compound & symmetry & case & lab value & method & remark & result \\
\hline
TiSnO4 & I-4m2 & - & - & GGA-PBEsol & doubtful: two programs disagree under PBEsol & κ$_l$,avg (300 K) 8.322 W/m-K; phonon thermal conductivity κ$_{ph}$ in the plane normal to c at 300 K 10.16 W/m-K; κ$_{ph}$ ∥ c at 300 K 4.650 W/m-K; average κ$_L$ at 300 K (isotopically pure) 8.372 W/m-K \\
Mg2Zn3O5 & I-4m2 & - & - & r2SCAN meta-GGA & - & κ$_l$,avg (300 K) 29.14 W/m-K; phonon thermal conductivity κ$_{ph}$ in the plane normal to c at 300 K 33.74 W/m-K; average κ$_L$ at 300 K (isotopically pure) 31.29 W/m-K \\
zinc-blende indium antimonide & - & - & thermal conductivity = 18 W/(m K) (1e+17 carriers per cm³, 273 K, n-type) & PET-OMat-S (machine-learned potential) & - & κ$_l$,avg (300 K) 10.90 W/m-K; average κ$_L$ at 300 K (isotopically pure) 10.96 W/m-K \\
Nowotny–Juza lithium zinc nitride & - & - & - & PET-OMat-S+D3(BJ) (machine-learned potential) & - & κ$_l$,avg (300 K) 17.16 W/m-K; average κ$_L$ at 300 K (isotopically pure) 20.77 W/m-K \\
AgMgAsO$_4$ & Cmcm & - & - & GGA-PBEsol & doubtful & κ$_l$,avg (300 K) 2.552 W/m-K; average κ$_L$ at 300 K (isotopically pure) 2.559 W/m-K \\
GaAl2P3 & I-4m2 & -1% biaxial strain in the (001) plane & - & PET-MAD-S 1.6+D3(BJ) (machine-learned potential) & - & κ$_l$,avg (300 K) 49.87 W/m-K; phonon thermal conductivity κ$_{ph}$ in the plane normal to c at 300 K 56.16 W/m-K; average κ$_L$ at 300 K (isotopically pure) 51.04 W/m-K \\
rock-salt aluminum nitride & - & (110)-plane biaxial strain: -1% & unstrained AlN (phase not stated): thermal conductivity = 181 W/(m K) (ceramic, sintered with 8% YF3, yttrium aluminate second phase) & PET-OMAD-S+D3(BJ) (machine-learned potential) & - & κ$_l$,avg (300 K) 98.58 W/m-K; average κ$_L$ at 300 K (isotopically pure) 98.71 W/m-K \\
AlB$_4$N$_5$ & I-4m2 & under uniaxial strain of +2% in the [110] direction & - & PET-MAD-S 1.6 (machine-learned potential) & - & κ$_l$,avg (300 K) 247.7 W/m-K; phonon thermal conductivity κ$_{ph}$ in the plane normal to c at 300 K 305.7 W/m-K; average κ$_L$ at 300 K (isotopically pure) 292.1 W/m-K \\